Calculated properties

formula, method, remark, "ΔG of adsorption at 200 °C and a pressure of 10 Pa, harmonic adsorbate model [eV]", "ΔG of adsorption at 300 °C and a pressure of 10 Pa, harmonic adsorbate model [eV]", "ΔG of adsorption at 400 °C and a pressure of 10 Pa, harmonic adsorbate model [eV]"
RhI₃_ads on rhodium (111), r2SCAN+rVV10//rev-vdW-DF2, the same calculation in rev-vdW-DF2 missed its lab check on binding energies; the slab's lower magnetic state isn't used, -5.90, -5.60, -5.32
CH₂CHCHCHCCH* on Al-terminated θ-CuAl₂(001), rev-vdW-DF2, this method missed its lab check on binding energies, -1.61, -1.28, -0.96